Relaxed structures from a DFT study of the reaction O-H* + O-WF5* → (O)2WF4* + HF (later ligand exchange; following O-H* + WF6 → O-WF5* + HF; the grafted W is bonded to two O of the surface) on hydroxylated monoclinic HfO2(-111), with 2.3 terminal OH and 2.3 bridging OH per nm²

They can include metastable forms, forms that only their symmetry keeps from distorting, and reference structures, such as a clean host or a free molecule. Many lattices were held, and may come from another functional. Learned potentials proposed many of the starting structures, and made any amorphous part.

A slab (5 F, 11 H, 36 Hf, 78 O and 1 W atoms), relaxed in r2SCAN+rVV10 with the first 45 atoms held:
131
Lattice="11.8704 0 0 -4.9449 11.0328 0 0 0 25" pbc="T T F"
H 5.751 0.775 6.004
H 0.148 4.439 6
H 6.411 8.122 6.001
O 6.536 0.742 6.556
O 0.933 4.409 6.553
O 7.196 8.091 6.554
H 7.313 2.317 6.789
H 1.708 5.995 6.787
H -3.897 9.674 6.787
O 7.827 3.063 7.194
O 2.221 6.74 7.193
O -3.384 10.418 7.194
O 10.59 0.437 7.717
O 4.985 4.115 7.717
O -0.62 7.793 7.717
O 4.18 0.523 7.891
O -1.425 4.201 7.891
O 4.84 7.878 7.891
O 1.743 1.992 8.309
Hf 9.5 2.307 8.263
O 8.008 5.67 8.308
Hf 3.895 5.984 8.263
O 2.403 9.348 8.307
Hf -1.71 9.662 8.263
Hf 6.26 0.164 8.485
O 8.253 0.694 8.528
Hf 3.756 2.563 8.468
Hf 0.655 3.841 8.484
O 2.648 4.372 8.528
Hf -1.849 6.241 8.467
Hf 6.92 7.519 8.484
O -2.957 8.05 8.527
Hf 4.416 9.918 8.467
Hf 0.508 0.409 8.787
Hf 6.774 4.087 8.787
Hf 1.168 7.764 8.787
O 5.817 2.115 9.188
O 0.213 5.793 9.187
O 6.478 9.47 9.187
O -0.555 2.245 9.378
O 5.71 5.923 9.378
O 0.105 9.6 9.378
O 8.502 3.201 9.729
O 2.897 6.879 9.728
O -2.708 10.556 9.728
O 3.696 2.759 10.429
O -1.911 6.45 10.438
O 4.363 10.117 10.436
O 6.604 0.138 10.785
O 1.004 3.825 10.78
O 7.284 7.516 10.801
O 0.212 0.288 10.944
O 6.477 3.985 10.937
O 0.862 7.662 10.94
Hf 5.492 1.978 11.287
Hf -0.122 5.661 11.302
Hf 6.152 9.333 11.292
Hf -0.267 2.275 11.535
Hf 5.998 5.967 11.539
O 4.224 0.413 11.628
O -1.382 4.082 11.604
O 4.883 7.774 11.602
Hf 0.383 9.634 11.583
O 9.629 1.669 11.666
Hf 8.513 3.483 11.748
O 4.023 5.376 11.673
Hf 2.898 7.184 11.75
O -1.599 9.034 11.681
Hf -2.689 10.851 11.751
Hf 8.355 0.114 11.98
Hf 2.755 3.813 11.962
Hf -2.826 7.452 12.014
O 1.781 1.79 12.349
O 8.039 5.473 12.364
O 2.411 9.163 12.361
O 7.231 1.937 12.481
O 1.63 5.644 12.486
O -3.975 9.304 12.552
O 4.556 3.034 12.812
O -1.067 6.654 12.859
O 5.207 10.334 12.854
O -0.275 2.528 13.557
O 6.004 6.266 13.573
O 0.319 9.848 13.627
O 8.794 3.465 13.88
O 3.201 7.209 13.909
O 2.423 3.7 14.035
O -2.377 10.865 13.955
O 3.088 11.023 14.074
O -3.135 7.353 14.153
Hf 1.476 1.709 14.493
Hf 7.738 5.333 14.483
Hf 2.091 9.045 14.506
O 5.594 1.436 14.719
O -0.002 5.037 14.744
Hf -3.639 9.325 14.733
Hf 7.592 1.925 14.796
Hf 4.496 3.275 14.767
Hf 1.99 5.611 14.798
O 6.286 8.768 14.839
Hf 5.137 10.574 14.814
Hf -1.091 6.787 14.891
O 0.243 0.105 14.962
Hf -1.269 3.422 15.033
O 6.515 3.784 14.966
Hf 4.99 7.162 15.032
O 0.903 7.428 15.001
Hf -0.589 10.943 15.135
O 9.668 1.549 15.409
O 4.066 5.282 15.391
O 3.271 1.787 15.483
O 9.502 5.201 15.501
O 3.923 9.015 15.549
O -1.529 8.901 15.573
O 1.149 10.127 16.046
O 0.428 2.701 16.074
O 6.669 6.339 16.096
H 0.942 3.457 16.484
H 1.648 10.83 16.536
O 7.305 1.407 16.732
O 1.717 4.957 16.697
H 7.176 6.914 16.686
O -3.655 8.953 16.826
F -1.401 7.008 17.012
F -1.554 10.774 17.009
H 8.056 1.41 17.331
H 2.467 4.935 17.299
W -2.022 8.837 17.597
F -0.22 8.913 18.092
F -2.628 7.611 18.851
F -2.432 9.972 18.999

A slab (5 F, 11 H, 36 Hf, 78 O and 1 W atoms), relaxed in r2SCAN+rVV10 with the first 45 atoms held:
131
Lattice="11.8704 0 0 -4.9449 11.0328 0 0 0 25" pbc="T T F"
H 5.751 0.775 6.004
H 0.148 4.439 6
H 6.411 8.122 6.001
O 6.536 0.742 6.556
O 0.933 4.409 6.553
O 7.196 8.091 6.554
H 7.313 2.317 6.789
H 1.708 5.995 6.787
H -3.897 9.674 6.787
O 7.827 3.063 7.194
O 2.221 6.74 7.193
O -3.384 10.418 7.194
O 10.59 0.437 7.717
O 4.985 4.115 7.717
O -0.62 7.793 7.717
O 4.18 0.523 7.891
O -1.425 4.201 7.891
O 4.84 7.878 7.891
O 1.743 1.992 8.309
Hf 9.5 2.307 8.263
O 8.008 5.67 8.308
Hf 3.895 5.984 8.263
O 2.403 9.348 8.307
Hf -1.71 9.662 8.263
Hf 6.26 0.164 8.485
O 8.253 0.694 8.528
Hf 3.756 2.563 8.468
Hf 0.655 3.841 8.484
O 2.648 4.372 8.528
Hf -1.849 6.241 8.467
Hf 6.92 7.519 8.484
O -2.957 8.05 8.527
Hf 4.416 9.918 8.467
Hf 0.508 0.409 8.787
Hf 6.774 4.087 8.787
Hf 1.168 7.764 8.787
O 5.817 2.115 9.188
O 0.213 5.793 9.187
O 6.478 9.47 9.187
O -0.555 2.245 9.378
O 5.71 5.923 9.378
O 0.105 9.6 9.378
O 8.502 3.201 9.729
O 2.897 6.879 9.728
O -2.708 10.556 9.728
O 3.696 2.766 10.431
O -1.911 6.446 10.435
O 4.365 10.122 10.436
O 6.604 0.142 10.785
O 1.007 3.821 10.782
O 7.284 7.516 10.799
O 0.214 0.289 10.945
O 6.475 3.985 10.938
O 0.862 7.663 10.94
Hf 5.49 1.98 11.288
Hf -0.117 5.657 11.297
Hf 6.151 9.333 11.292
Hf -0.266 2.275 11.537
Hf 5.997 5.968 11.54
O 4.222 0.412 11.622
O -1.379 4.079 11.604
O 4.881 7.774 11.595
Hf 0.385 9.636 11.582
O 9.63 1.67 11.667
Hf 8.513 3.483 11.747
O 4.024 5.376 11.681
O -1.598 9.032 11.682
Hf 2.897 7.184 11.75
Hf -2.687 10.847 11.75
Hf 8.356 0.116 11.979
Hf 2.753 3.814 11.974
Hf -2.828 7.45 12.007
O 1.785 1.787 12.354
O 8.04 5.471 12.362
O 2.413 9.166 12.357
O 7.231 1.94 12.482
O 1.631 5.643 12.483
O -3.976 9.304 12.552
O 4.549 3.026 12.818
O -1.069 6.645 12.846
O 5.209 10.335 12.855
O -0.271 2.524 13.564
O 6.018 6.289 13.57
O 0.324 9.862 13.623
O 8.804 3.467 13.881
O 3.204 7.223 13.91
O -2.374 10.857 13.957
O 2.408 3.695 14.057
O -3.13 7.355 14.145
O 3.094 11.027 14.074
Hf 1.487 1.7 14.488
Hf 7.736 5.336 14.482
Hf 2.097 9.05 14.501
O 5.602 1.43 14.73
Hf -3.641 9.32 14.735
Hf 7.596 1.926 14.801
Hf 4.498 3.271 14.774
O 0 5.036 14.761
Hf 2.005 5.626 14.814
O 6.288 8.769 14.843
Hf 5.14 10.575 14.817
Hf -1.089 6.788 14.868
O 0.249 0.103 14.972
Hf -1.271 3.428 15.027
O 6.521 3.781 14.956
Hf 4.99 7.159 15.038
O 0.895 7.438 14.954
Hf -0.583 10.941 15.139
O 4.087 5.263 15.324
O 9.677 1.554 15.415
O 3.272 1.775 15.487
O 9.499 5.211 15.505
O 3.928 9.02 15.549
O -1.516 8.882 15.575
O 0.439 2.7 16.09
O 6.67 6.336 16.094
O 1.15 10.119 16.051
H 0.971 3.392 16.535
H 1.65 10.817 16.543
O 7.314 1.403 16.734
H 7.173 6.903 16.695
O 1.833 5.275 16.771
O -3.638 8.905 16.822
F -1.267 6.989 17.01
F -1.564 10.752 17.007
H 8.066 1.407 17.334
H 1.119 5.622 17.315
W -1.997 8.802 17.583
F -0.208 8.931 18.117
F -2.59 7.54 18.807
F -2.441 9.914 18.991

A slab (5 F, 11 H, 36 Hf, 78 O and 1 W atoms), relaxed in r2SCAN+rVV10 with the first 45 atoms held:
131
Lattice="11.8704 0 0 -4.9449 11.0328 0 0 0 25" pbc="T T F"
H 5.751 0.775 6.004
H 0.148 4.439 6
H 6.411 8.122 6.001
O 6.536 0.742 6.556
O 0.933 4.409 6.553
O 7.196 8.091 6.554
H 7.313 2.317 6.789
H 1.708 5.995 6.787
H -3.897 9.674 6.787
O 7.827 3.063 7.194
O 2.221 6.74 7.193
O -3.384 10.418 7.194
O 10.59 0.437 7.717
O 4.985 4.115 7.717
O -0.62 7.793 7.717
O 4.18 0.523 7.891
O -1.425 4.201 7.891
O 4.84 7.878 7.891
O 1.743 1.992 8.309
Hf 9.5 2.307 8.263
O 8.008 5.67 8.308
Hf 3.895 5.984 8.263
O 2.403 9.348 8.307
Hf -1.71 9.662 8.263
Hf 6.26 0.164 8.485
O 8.253 0.694 8.528
Hf 3.756 2.563 8.468
Hf 0.655 3.841 8.484
O 2.648 4.372 8.528
Hf -1.849 6.241 8.467
Hf 6.92 7.519 8.484
O -2.957 8.05 8.527
Hf 4.416 9.918 8.467
Hf 0.508 0.409 8.787
Hf 6.774 4.087 8.787
Hf 1.168 7.764 8.787
O 5.817 2.116 9.188
O 0.213 5.793 9.187
O 6.478 9.47 9.187
O -0.556 2.245 9.378
O 5.71 5.923 9.378
O 0.104 9.6 9.378
O 8.502 3.201 9.728
O 2.897 6.879 9.728
O -2.708 10.556 9.728
O 3.7 2.77 10.427
O -1.907 6.456 10.441
O 4.374 10.134 10.432
O 6.605 0.145 10.784
O 1.004 3.831 10.775
O 7.291 7.523 10.803
O 6.475 3.987 10.935
O 0.859 7.659 10.941
O 0.209 0.286 10.951
Hf 5.492 1.982 11.286
Hf -0.124 5.664 11.303
Hf 6.157 9.331 11.292
Hf -0.265 2.281 11.537
Hf 6 5.973 11.535
O 4.218 0.417 11.61
O -1.387 4.084 11.581
O 4.877 7.77 11.559
Hf 0.381 9.639 11.57
O 9.638 1.666 11.7
Hf 8.514 3.491 11.748
O 4.029 5.374 11.689
Hf 2.901 7.181 11.745
O -1.6 9.039 11.689
Hf -2.695 10.851 11.762
Hf 8.356 0.111 11.973
Hf 2.751 3.813 11.959
Hf -2.825 7.461 12.023
O 1.777 1.8 12.337
O 2.417 9.162 12.337
O 8.029 5.472 12.362
O 7.237 1.948 12.479
O 1.627 5.637 12.492
O -3.985 9.307 12.583
O 4.544 3.023 12.813
O -1.063 6.641 12.88
O 5.171 10.26 12.862
O -0.256 2.603 13.551
O 6.03 6.354 13.562
O 0.343 9.887 13.604
O 8.814 3.5 13.892
O 3.206 7.203 13.895
O -2.361 10.894 13.943
O 2.425 3.694 14.04
O 8.034 0.003 14.066
O -3.126 7.37 14.124
Hf 1.478 1.714 14.479
Hf 7.737 5.359 14.488
Hf 2.106 9.038 14.474
O 5.609 1.451 14.699
O 0.189 0.139 14.755
Hf 7.605 1.944 14.777
Hf 4.491 3.277 14.766
O -0.008 5.054 14.781
Hf 1.988 5.616 14.787
Hf -3.652 9.345 14.779
Hf 5.124 10.586 14.81
O 6.509 3.794 14.907
Hf -1.099 6.792 14.913
Hf -1.263 3.438 15.042
Hf 4.989 7.161 15.045
O 0.901 7.436 14.975
O 6.309 8.798 15.048
Hf -0.565 10.98 15.101
O 9.67 1.56 15.403
O 4.061 5.283 15.371
O 3.279 1.773 15.511
O -1.506 8.97 15.485
O 3.911 9.005 15.528
O 9.496 5.244 15.553
O 1.185 10.088 16.019
O 0.428 2.685 16.079
O 6.589 6.242 16.1
H 0.949 3.435 16.487
H 1.664 10.788 16.524
H 7.153 6.819 16.639
F -3.442 7.949 16.601
O 7.294 1.433 16.713
O 1.739 4.951 16.692
F -3.247 10.24 16.684
O -1.108 7.261 17.195
F -0.986 10.689 17.18
H 8.033 1.443 17.327
H 2.512 4.909 17.262
W -1.783 8.844 17.442
F -3.025 8.776 18.81
F -0.584 9.094 18.829

A slab (5 F, 11 H, 36 Hf, 78 O and 1 W atoms), relaxed in r2SCAN+rVV10 with the first 45 atoms held:
131
Lattice="11.8704 0 0 -4.9449 11.0328 0 0 0 25" pbc="T T F"
H 5.751 0.775 6.004
H 0.148 4.439 6
H 6.411 8.122 6.001
O 6.536 0.742 6.556
O 0.933 4.409 6.553
O 7.196 8.091 6.554
H 7.313 2.317 6.789
H 1.708 5.995 6.787
H -3.897 9.674 6.787
O 7.827 3.063 7.194
O 2.221 6.74 7.193
O -3.384 10.418 7.194
O 10.59 0.437 7.717
O 4.985 4.115 7.717
O -0.62 7.793 7.717
O 4.18 0.523 7.891
O -1.425 4.201 7.891
O 4.84 7.878 7.891
O 1.743 1.992 8.309
Hf 9.5 2.307 8.263
O 8.008 5.67 8.308
Hf 3.895 5.984 8.263
O 2.403 9.348 8.307
Hf -1.71 9.662 8.263
Hf 6.26 0.164 8.485
O 8.253 0.694 8.528
Hf 3.756 2.563 8.468
Hf 0.655 3.841 8.484
O 2.648 4.372 8.528
Hf -1.849 6.241 8.467
Hf 6.92 7.519 8.484
O -2.957 8.05 8.527
Hf 4.416 9.918 8.467
Hf 0.508 0.409 8.787
Hf 6.774 4.087 8.787
Hf 1.168 7.764 8.787
O 5.817 2.116 9.188
O 0.213 5.793 9.187
O 6.478 9.47 9.187
O -0.556 2.245 9.378
O 5.71 5.923 9.378
O 0.104 9.6 9.378
O 8.502 3.201 9.728
O 2.897 6.879 9.728
O -2.708 10.556 9.728
O 3.694 2.754 10.428
O -1.906 6.45 10.44
O 4.363 10.126 10.434
O 6.602 0.137 10.786
O 1.005 3.821 10.776
O 7.289 7.526 10.801
O 0.213 0.287 10.942
O 6.476 3.985 10.938
O 0.861 7.659 10.943
Hf 5.496 1.981 11.286
Hf -0.112 5.652 11.294
Hf 6.141 9.336 11.286
Hf -0.273 2.272 11.536
Hf 6.003 5.968 11.536
O 4.225 0.412 11.631
O -1.38 4.083 11.601
O 4.878 7.775 11.572
Hf 0.383 9.629 11.585
O 9.626 1.672 11.666
O 4.024 5.372 11.674
O -1.603 9.031 11.694
Hf -2.681 10.855 11.743
Hf 8.51 3.502 11.765
Hf 2.905 7.181 11.758
Hf 8.354 0.118 11.977
Hf 2.756 3.81 11.959
Hf -2.829 7.434 12.015
O 1.781 1.785 12.35
O 8.032 5.488 12.374
O 2.412 9.162 12.36
O 7.23 1.939 12.48
O 1.631 5.635 12.486
O -3.983 9.312 12.557
O 4.551 3.03 12.809
O -1.06 6.638 12.859
O 5.201 10.33 12.855
O 5.99 6.307 13.546
O -0.28 2.515 13.558
O 0.325 9.85 13.629
O 8.807 3.448 13.882
O 3.191 7.208 13.917
O 2.418 3.687 14.034
O -2.372 10.866 13.968
O 3.084 11.02 14.073
O -3.105 7.382 14.161
Hf 1.474 1.717 14.494
Hf 2.11 9.026 14.504
Hf 7.669 5.395 14.569
O 5.599 1.435 14.681
O 0.004 5.012 14.72
Hf -3.683 9.341 14.666
Hf 7.6 1.934 14.78
Hf 4.491 3.278 14.765
Hf 2.002 5.612 14.789
Hf 5.115 10.58 14.82
O 6.506 3.764 14.948
Hf -1.085 6.723 14.867
O 6.289 8.808 14.855
O 0.235 0.121 14.954
Hf -1.283 3.41 15.031
O 0.892 7.419 15.029
Hf 5.051 7.13 15.093
Hf -0.56 10.983 15.113
O 9.659 1.546 15.431
O 4.047 5.258 15.378
O 3.277 1.777 15.504
O 9.509 5.2 15.506
O -1.463 8.889 15.546
O 3.923 9.021 15.561
O 6.649 6.346 16.017
O 1.142 10.116 16.048
O 0.431 2.699 16.077
H 0.937 3.463 16.478
H 1.649 10.826 16.525
O 7.275 1.392 16.712
O 1.702 4.975 16.695
F -3.52 9.102 16.795
F -1.363 10.727 17.117
O -1.394 7.019 17.208
H 8.019 1.415 17.321
H 2.452 4.95 17.296
H 7.33 6.57 17.351
W -1.625 8.708 17.442
F 7.821 6.753 18.171
F -0.008 8.947 18.258
F -2.528 8.951 19.019

A slab (4 F, 10 H, 36 Hf, 78 O and 1 W atoms), relaxed in r2SCAN+rVV10 with the first 45 atoms held:
129
Lattice="11.8704 0 0 -4.9449 11.0328 0 0 0 25" pbc="T T F"
H 5.751 0.775 6.004
H 0.148 4.439 6
H 6.411 8.122 6.001
O 6.536 0.742 6.556
O 0.933 4.409 6.553
O 7.196 8.091 6.554
H 7.313 2.317 6.789
H 1.708 5.995 6.787
H -3.897 9.674 6.787
O 7.827 3.063 7.194
O 2.221 6.74 7.193
O -3.384 10.418 7.194
O 10.59 0.437 7.717
O 4.985 4.115 7.717
O -0.62 7.793 7.717
O 4.18 0.523 7.891
O -1.425 4.201 7.891
O 4.84 7.878 7.891
O 1.743 1.992 8.309
Hf 9.5 2.307 8.263
O 8.008 5.67 8.308
Hf 3.895 5.984 8.263
O 2.403 9.348 8.307
Hf -1.71 9.662 8.263
Hf 6.26 0.164 8.485
O 8.253 0.694 8.528
Hf 3.756 2.563 8.468
Hf 0.655 3.841 8.484
O 2.648 4.372 8.528
Hf -1.849 6.241 8.467
Hf 6.92 7.519 8.484
O -2.957 8.05 8.527
Hf 4.416 9.918 8.467
Hf 0.508 0.409 8.787
Hf 6.774 4.087 8.787
Hf 1.168 7.764 8.787
O 5.817 2.116 9.188
O 0.213 5.793 9.187
O 6.478 9.47 9.187
O -0.556 2.245 9.378
O 5.71 5.923 9.378
O 0.104 9.6 9.378
O 8.502 3.201 9.728
O 2.897 6.879 9.728
O -2.708 10.556 9.728
O 3.711 2.785 10.439
O -1.899 6.452 10.419
O 4.362 10.142 10.431
O 6.615 0.173 10.802
O 1.024 3.802 10.795
O 7.275 7.537 10.779
O 6.466 3.976 10.944
O 0.854 7.658 10.942
O 0.215 0.301 10.955
Hf 5.497 1.992 11.29
Hf -0.088 5.632 11.264
Hf 6.138 9.34 11.27
O -1.379 4.076 11.526
Hf 5.983 5.975 11.537
O 4.867 7.767 11.548
O 4.218 0.416 11.56
Hf -0.282 2.278 11.605
Hf 0.396 9.647 11.584
O 9.62 1.666 11.712
Hf 8.526 3.506 11.728
O 4.032 5.357 11.735
O -1.586 9.037 11.715
Hf 2.887 7.194 11.776
Hf -2.672 10.866 11.758
Hf -2.841 7.465 11.943
Hf 8.342 0.098 12.008
Hf 2.754 3.8 11.996
O 8.028 5.502 12.301
O 2.395 9.167 12.349
O 1.788 1.78 12.391
O 1.618 5.632 12.49
O -3.987 9.331 12.536
O 7.241 1.968 12.557
O -1.085 6.587 12.792
O 5.163 10.255 12.841
O 4.528 2.917 12.865
O -0.262 2.618 13.617
O 6.047 6.382 13.558
O 0.339 10.007 13.61
O 8.908 3.594 13.815
O 3.212 7.188 13.921
O -3.118 7.401 14.048
O -2.31 10.83 14.025
O 7.995 0 14.101
O 2.426 3.716 14.084
Hf 7.771 5.41 14.43
Hf 1.484 1.715 14.508
Hf 2.049 9.118 14.602
Hf -3.654 9.352 14.648
Hf 7.721 2.052 14.724
O 6.531 3.855 14.715
Hf -1.062 6.755 14.737
O 0.226 0.11 14.798
Hf 4.518 3.301 14.804
Hf 2.008 5.632 14.826
Hf 5.13 10.521 14.786
O -0.008 5.016 14.875
O 0.855 7.431 14.885
O 6.334 8.753 14.943
Hf 4.985 7.15 15.055
O 9.727 1.443 15.177
O 5.772 1.561 15.166
Hf -1.366 3.434 15.191
Hf -0.411 11.01 15.246
O 4.115 5.256 15.361
O 3.296 1.796 15.506
O -2.358 5.384 15.546
O 3.938 8.976 15.556
O -1.673 8.612 15.78
O 0.406 2.631 16.149
O 6.7 6.283 16.088
O 1.076 9.993 16.053
O 8.602 3.059 16.424
H 0.942 3.255 16.665
O 1.924 5.472 16.81
H 7.228 6.669 16.8
F -3.691 9.612 16.813
H 8.176 3.811 16.851
F -1.339 10.695 17.122
H 1.206 5.804 17.355
W -2.042 8.778 17.62
O -2.879 7.315 17.872
F -0.377 8.293 18.222
F -2.557 9.721 19.125

A slab (4 F, 10 H, 36 Hf, 78 O and 1 W atoms), relaxed in r2SCAN+rVV10 with the first 45 atoms held:
129
Lattice="11.8704 0 0 -4.9449 11.0328 0 0 0 25" pbc="T T F"
H 5.751 0.775 6.004
H 0.148 4.439 6
H 6.411 8.122 6.001
O 6.536 0.742 6.556
O 0.933 4.409 6.553
O 7.196 8.091 6.554
H 7.313 2.317 6.789
H 1.708 5.995 6.787
H -3.897 9.674 6.787
O 7.827 3.063 7.194
O 2.221 6.74 7.193
O -3.384 10.418 7.194
O 10.59 0.437 7.717
O 4.985 4.115 7.717
O -0.62 7.793 7.717
O 4.18 0.523 7.891
O -1.425 4.201 7.891
O 4.84 7.878 7.891
O 1.743 1.992 8.309
Hf 9.5 2.307 8.263
O 8.008 5.67 8.308
Hf 3.895 5.984 8.263
O 2.403 9.348 8.307
Hf -1.71 9.662 8.263
Hf 6.26 0.164 8.485
O 8.253 0.694 8.528
Hf 3.756 2.563 8.468
Hf 0.655 3.841 8.484
O 2.648 4.372 8.528
Hf -1.849 6.241 8.467
Hf 6.92 7.519 8.484
O -2.957 8.05 8.527
Hf 4.416 9.918 8.467
Hf 0.508 0.409 8.787
Hf 6.774 4.087 8.787
Hf 1.168 7.764 8.787
O 5.817 2.116 9.188
O 0.213 5.793 9.187
O 6.478 9.47 9.187
O -0.556 2.245 9.378
O 5.71 5.923 9.378
O 0.104 9.6 9.378
O 8.502 3.201 9.728
O 2.897 6.879 9.728
O -2.708 10.556 9.728
O 3.711 2.773 10.436
O -1.902 6.45 10.421
O 4.358 10.135 10.433
O 6.614 0.168 10.805
O 1.02 3.803 10.791
O 7.274 7.537 10.78
O 6.468 3.976 10.943
O 0.856 7.658 10.94
O 0.213 0.298 10.953
Hf 5.499 1.988 11.29
Hf -0.093 5.635 11.267
Hf 6.139 9.34 11.271
O -1.38 4.079 11.536
Hf 5.985 5.973 11.535
O 4.222 0.416 11.579
Hf -0.282 2.276 11.602
O 4.87 7.767 11.562
Hf 0.393 9.642 11.586
O 9.615 1.665 11.704
Hf 8.526 3.505 11.729
O 4.031 5.355 11.719
O -1.591 9.04 11.7
Hf 2.888 7.193 11.776
Hf -2.674 10.867 11.76
Hf -2.84 7.469 11.947
Hf 8.341 0.096 12.011
Hf 2.756 3.796 11.981
O 8.029 5.504 12.306
O 1.785 1.78 12.391
O 2.392 9.162 12.359
O 1.619 5.631 12.488
O -3.988 9.332 12.538
O 7.24 1.966 12.558
O -1.071 6.623 12.794
O 5.164 10.262 12.841
O 4.54 2.929 12.86
O -0.275 2.593 13.609
O 6.03 6.346 13.563
O 0.318 9.966 13.619
O 8.893 3.591 13.818
O 3.208 7.163 13.919
O -2.321 10.826 14.027
O 2.441 3.714 14.056
O -3.119 7.399 14.055
O 3.041 11.025 14.104
Hf 7.772 5.405 14.434
Hf 1.464 1.719 14.518
Hf 2.035 9.11 14.613
Hf 7.715 2.05 14.726
O 6.523 3.857 14.744
Hf -1.061 6.752 14.747
Hf -3.658 9.349 14.657
O 0.222 0.105 14.831
Hf 4.511 3.306 14.801
O -0.026 5.004 14.781
Hf 1.98 5.599 14.806
Hf 5.122 10.516 14.787
O 6.322 8.746 14.915
Hf 4.977 7.147 15.047
O 0.871 7.406 14.963
O 5.757 1.56 15.142
O 9.719 1.438 15.169
Hf -1.365 3.426 15.194
Hf -0.427 11.008 15.241
O 4.077 5.273 15.445
O 3.294 1.805 15.495
O -2.354 5.381 15.547
O 3.93 8.966 15.558
O -1.663 8.619 15.786
O 0.407 2.672 16.129
O 6.698 6.292 16.089
O 1.072 10.009 16.053
O 8.603 3.052 16.425
H 0.922 3.419 16.538
O 1.706 5.001 16.727
H 7.226 6.686 16.797
F -3.714 9.545 16.816
H 8.183 3.806 16.856
F -1.372 10.718 17.107
H 2.473 4.98 17.306
W -2.023 8.781 17.629
O -2.794 7.286 17.898
F -0.349 8.403 18.259
F -2.601 9.728 19.11

A slab (4 F, 10 H, 36 Hf, 78 O and 1 W atoms), relaxed in r2SCAN+rVV10 with the first 45 atoms held:
129
Lattice="11.8704 0 0 -4.9449 11.0328 0 0 0 25" pbc="T T F"
H 5.751 0.775 6.004
H 0.148 4.439 6
H 6.411 8.122 6.001
O 6.536 0.742 6.556
O 0.933 4.409 6.553
O 7.196 8.091 6.554
H 7.313 2.317 6.789
H 1.708 5.995 6.787
H -3.897 9.674 6.787
O 7.827 3.063 7.194
O 2.221 6.74 7.193
O -3.384 10.418 7.194
O 10.59 0.437 7.717
O 4.985 4.115 7.717
O -0.62 7.793 7.717
O 4.18 0.523 7.891
O -1.425 4.201 7.891
O 4.84 7.878 7.891
O 1.743 1.992 8.309
Hf 9.5 2.307 8.263
O 8.008 5.67 8.308
Hf 3.895 5.984 8.263
O 2.403 9.348 8.307
Hf -1.71 9.662 8.263
Hf 6.26 0.164 8.485
O 8.253 0.694 8.528
Hf 3.756 2.563 8.468
Hf 0.655 3.841 8.484
O 2.648 4.372 8.528
Hf -1.849 6.241 8.467
Hf 6.92 7.519 8.484
O -2.957 8.05 8.527
Hf 4.416 9.918 8.467
Hf 0.508 0.409 8.787
Hf 6.774 4.087 8.787
Hf 1.168 7.764 8.787
O 5.817 2.116 9.188
O 0.213 5.793 9.187
O 6.478 9.47 9.187
O -0.556 2.245 9.378
O 5.71 5.923 9.378
O 0.104 9.6 9.378
O 8.502 3.201 9.728
O 2.897 6.879 9.728
O -2.708 10.556 9.728
O 3.693 2.751 10.428
O -1.905 6.449 10.44
O 4.361 10.125 10.434
O 6.6 0.137 10.785
O 1.005 3.82 10.777
O 7.288 7.528 10.8
O 0.213 0.285 10.941
O 6.476 3.984 10.939
O 0.861 7.658 10.943
Hf 5.497 1.981 11.285
Hf -0.11 5.65 11.292
Hf 6.137 9.336 11.285
Hf -0.275 2.27 11.534
Hf 6.005 5.967 11.538
O 4.225 0.411 11.636
O -1.378 4.083 11.605
O 4.878 7.776 11.574
Hf 0.383 9.627 11.584
O 9.624 1.674 11.661
O 4.023 5.371 11.673
O -1.604 9.029 11.694
Hf -2.68 10.852 11.742
Hf 8.509 3.508 11.771
Hf 2.906 7.182 11.759
Hf 8.354 0.121 11.975
Hf 2.757 3.809 11.958
Hf -2.832 7.428 12.014
O 1.782 1.78 12.351
O 8.034 5.494 12.375
O 2.411 9.163 12.362
O 7.229 1.939 12.481
O 1.63 5.634 12.487
O -3.985 9.311 12.556
O 4.552 3.032 12.807
O -1.057 6.638 12.857
O 5.2 10.339 12.852
O 5.981 6.297 13.544
O -0.282 2.5 13.558
O 0.324 9.845 13.63
O 8.812 3.435 13.879
O 3.18 7.211 13.919
O 2.415 3.684 14.032
O -2.376 10.858 13.974
O 3.081 11.02 14.072
O -3.096 7.387 14.166
Hf 1.473 1.714 14.494
Hf 2.111 9.023 14.507
Hf 7.646 5.419 14.61
O 5.6 1.435 14.676
O 0.004 5.005 14.708
Hf -3.7 9.338 14.657
Hf 7.601 1.937 14.777
Hf 4.491 3.28 14.763
Hf 2.002 5.611 14.783
O 6.277 8.811 14.831
Hf 5.107 10.581 14.819
Hf -1.084 6.711 14.858
O 0.233 0.118 14.97
Hf -1.287 3.404 15.025
O 6.506 3.761 14.961
O 0.887 7.414 15.044
Hf 5.059 7.123 15.105
Hf -0.556 10.986 15.106
O 9.655 1.544 15.441
O 4.038 5.252 15.379
O 3.278 1.778 15.501
O 9.514 5.194 15.509
O -1.435 8.887 15.559
O 3.918 9.03 15.572
O 6.637 6.361 16.014
O 0.43 2.699 16.075
O 1.136 10.115 16.053
H 0.934 3.469 16.47
H 1.646 10.831 16.52
O 7.273 1.387 16.712
O 1.691 4.977 16.695
F -3.519 9.04 16.786
F -1.366 10.739 17.121
O -1.456 7.017 17.245
H 8.026 1.391 17.309
H 2.449 4.939 17.285
W -1.609 8.721 17.432
F -0.007 8.939 18.286
F -2.565 8.943 18.995
